{"compound": "PdIr2F9 (palladium iridium fluoride)", "space_group": "#2", "system": "temperature: 300", "method": "Boltzmann equation in PET-OMat, on a structure that the potential relaxed and DFT didn't", "average phonon linewidth-to-frequency ratio at room temperature from the Boltzmann transport equation with a machine-learned interatomic potential [%]": 3.92, "relative weight of the four-phonon channel in the scattering of phonons that carry heat, from MLIP-based Boltzmann transport at room temperature [%]": 11.4, "mean free path above which phonons carry half of the heat at room temperature (Boltzmann transport, machine-learned potential) [nm]": 35.8}
{"compound": "Li4Co3Fe(PO4)4", "space_group": "Pm", "system": "temperature: 300", "method": "Boltzmann equation in PET-OMat, on a structure that the potential relaxed and DFT didn't", "average phonon linewidth-to-frequency ratio at room temperature from the Boltzmann transport equation with a machine-learned interatomic potential [%]": 6.31, "off-diagonal share of the lattice thermal conductivity at room temperature in an MLIP-based BTE calculation [%]": 23.66, "relative weight of the four-phonon channel in the scattering of phonons that carry heat, from MLIP-based Boltzmann transport at room temperature [%]": 10.9, "mean free path above which phonons carry half of the heat at room temperature (Boltzmann transport, machine-learned potential) [nm]": 9.0}
{"compound": "FeNbO4 (iron niobium oxide)", "space_group": "#12", "system": "temperature: 300, grain: 50", "method": "Boltzmann equation in PET-OMat, on a structure that the potential relaxed and DFT didn't", "average phonon linewidth-to-frequency ratio at room temperature from the Boltzmann transport equation with a machine-learned interatomic potential [%]": 2.28, "off-diagonal share of the lattice thermal conductivity at room temperature in an MLIP-based BTE calculation [%]": 5.78, "relative weight of the four-phonon channel in the scattering of phonons that carry heat, from MLIP-based Boltzmann transport at room temperature [%]": 5.4, "mean free path above which phonons carry half of the heat at room temperature (Boltzmann transport, machine-learned potential) [nm]": 35.4}
{"compound": "Ba5Pa3O12", "space_group": "P21/c", "system": "temperature: 300, grain: 20", "method": "Boltzmann equation in PET-OMat, on a structure that the potential relaxed and DFT didn't", "average phonon linewidth-to-frequency ratio at room temperature from the Boltzmann transport equation with a machine-learned interatomic potential [%]": 7.03, "off-diagonal share of the lattice thermal conductivity at room temperature in an MLIP-based BTE calculation [%]": 44.71, "relative weight of the four-phonon channel in the scattering of phonons that carry heat, from MLIP-based Boltzmann transport at room temperature [%]": 15.7, "mean free path above which phonons carry half of the heat at room temperature (Boltzmann transport, machine-learned potential) [nm]": 12.5}
{"compound": "α-MnMoO4", "system": "temperature: 300", "method": "Boltzmann equation in PET-OMat, on a structure that the potential relaxed and DFT didn't", "average phonon linewidth-to-frequency ratio at room temperature from the Boltzmann transport equation with a machine-learned interatomic potential [%]": 8.05}
{"compound": "MnFeGaO4", "space_group": "Imma", "system": "temperature: 300", "method": "Boltzmann equation in PET-OMat, on a structure that the potential relaxed and DFT didn't", "average phonon linewidth-to-frequency ratio at room temperature from the Boltzmann transport equation with a machine-learned interatomic potential [%]": 2.13, "off-diagonal share of the lattice thermal conductivity at room temperature in an MLIP-based BTE calculation [%]": 4.02, "relative weight of the four-phonon channel in the scattering of phonons that carry heat, from MLIP-based Boltzmann transport at room temperature [%]": 3.4, "mean free path above which phonons carry half of the heat at room temperature (Boltzmann transport, machine-learned potential) [nm]": 82.4}
{"compound": "Gd3YO6", "space_group": "Ia-3", "system": "temperature: 300", "method": "Boltzmann equation in PET-OMat, on a structure that the potential relaxed and DFT didn't", "average phonon linewidth-to-frequency ratio at room temperature from the Boltzmann transport equation with a machine-learned interatomic potential [%]": 1.93, "relative weight of the four-phonon channel in the scattering of phonons that carry heat, from MLIP-based Boltzmann transport at room temperature [%]": 2.9}
{"compound": "M-GdNbO4", "system": "temperature: 300, grain: 20", "method": "Boltzmann equation in PET-OMat, on a structure that the potential relaxed and DFT didn't", "average phonon linewidth-to-frequency ratio at room temperature from the Boltzmann transport equation with a machine-learned interatomic potential [%]": 3.44, "off-diagonal share of the lattice thermal conductivity at room temperature in an MLIP-based BTE calculation [%]": 14.17, "relative weight of the four-phonon channel in the scattering of phonons that carry heat, from MLIP-based Boltzmann transport at room temperature [%]": 13.1, "mean free path above which phonons carry half of the heat at room temperature (Boltzmann transport, machine-learned potential) [nm]": 8.3}
{"compound": "Sn5Te6 (tin telluride)", "space_group": "#12", "system": "temperature: 300", "method": "Boltzmann equation in PET-MAD, on a structure that the potential relaxed and DFT didn't", "average phonon linewidth-to-frequency ratio at room temperature from the Boltzmann transport equation with a machine-learned interatomic potential [%]": 3.23, "relative weight of the four-phonon channel in the scattering of phonons that carry heat, from MLIP-based Boltzmann transport at room temperature [%]": 12.2, "mean free path above which phonons carry half of the heat at room temperature (Boltzmann transport, machine-learned potential) [nm]": 13.4}
{"compound": "ScVO3", "space_group": "Ibca", "system": "temperature: 300", "method": "Boltzmann equation in PET-OMat, on a structure that the potential relaxed and DFT didn't", "average phonon linewidth-to-frequency ratio at room temperature from the Boltzmann transport equation with a machine-learned interatomic potential [%]": 1.43, "off-diagonal share of the lattice thermal conductivity at room temperature in an MLIP-based BTE calculation [%]": 9.30, "relative weight of the four-phonon channel in the scattering of phonons that carry heat, from MLIP-based Boltzmann transport at room temperature [%]": 2.7, "mean free path above which phonons carry half of the heat at room temperature (Boltzmann transport, machine-learned potential) [nm]": 59.0}
{"compound": "Sn3Te4", "space_group": "R-3m", "system": "temperature: 300", "method": "Boltzmann equation in PET-MAD, on a structure that the potential relaxed and DFT didn't", "average phonon linewidth-to-frequency ratio at room temperature from the Boltzmann transport equation with a machine-learned interatomic potential [%]": 1.79, "off-diagonal share of the lattice thermal conductivity at room temperature in an MLIP-based BTE calculation [%]": 4.35, "relative weight of the four-phonon channel in the scattering of phonons that carry heat, from MLIP-based Boltzmann transport at room temperature [%]": 7.0, "mean free path above which phonons carry half of the heat at room temperature (Boltzmann transport, machine-learned potential) [nm]": 28.0}
{"compound": "CuCo2(PO4)2", "space_group": "#2", "system": "temperature: 300", "method": "Boltzmann equation in PET-OMat, on a structure that the potential relaxed and DFT didn't", "average phonon linewidth-to-frequency ratio at room temperature from the Boltzmann transport equation with a machine-learned interatomic potential [%]": 2.02, "off-diagonal share of the lattice thermal conductivity at room temperature in an MLIP-based BTE calculation [%]": 3.77, "relative weight of the four-phonon channel in the scattering of phonons that carry heat, from MLIP-based Boltzmann transport at room temperature [%]": 6.2, "mean free path above which phonons carry half of the heat at room temperature (Boltzmann transport, machine-learned potential) [nm]": 32.8}
{"compound": "Sm2CoMnO6", "space_group": "P21/c", "system": "temperature: 300", "method": "Boltzmann equation in PET-OMat, on a structure that the potential relaxed and DFT didn't", "average phonon linewidth-to-frequency ratio at room temperature from the Boltzmann transport equation with a machine-learned interatomic potential [%]": 2.22, "off-diagonal share of the lattice thermal conductivity at room temperature in an MLIP-based BTE calculation [%]": 8.19, "relative weight of the four-phonon channel in the scattering of phonons that carry heat, from MLIP-based Boltzmann transport at room temperature [%]": 3.9, "mean free path above which phonons carry half of the heat at room temperature (Boltzmann transport, machine-learned potential) [nm]": 39.4}
{"compound": "CaTiF6", "space_group": "R-3", "system": "temperature: 300", "method": "Boltzmann equation in PET-OMat, on a structure that the potential relaxed and DFT didn't", "average phonon linewidth-to-frequency ratio at room temperature from the Boltzmann transport equation with a machine-learned interatomic potential [%]": 11.32}
{"compound": "SnVO4 (tin vanadium oxide)", "space_group": "#109", "system": "temperature: 300", "method": "Boltzmann equation in PET-OMat, on a structure that the potential relaxed and DFT didn't", "average phonon linewidth-to-frequency ratio at room temperature from the Boltzmann transport equation with a machine-learned interatomic potential [%]": 2.41, "off-diagonal share of the lattice thermal conductivity at room temperature in an MLIP-based BTE calculation [%]": 6.60, "relative weight of the four-phonon channel in the scattering of phonons that carry heat, from MLIP-based Boltzmann transport at room temperature [%]": 8.0, "mean free path above which phonons carry half of the heat at room temperature (Boltzmann transport, machine-learned potential) [nm]": 27.6}
{"compound": "Sr7Pb3N2", "space_group": "Pmna", "system": "temperature: 300", "method": "Boltzmann equation in PET-MAD, on a structure that the potential relaxed and DFT didn't", "average phonon linewidth-to-frequency ratio at room temperature from the Boltzmann transport equation with a machine-learned interatomic potential [%]": 2.64, "relative weight of the four-phonon channel in the scattering of phonons that carry heat, from MLIP-based Boltzmann transport at room temperature [%]": 10.9, "mean free path above which phonons carry half of the heat at room temperature (Boltzmann transport, machine-learned potential) [nm]": 10.6}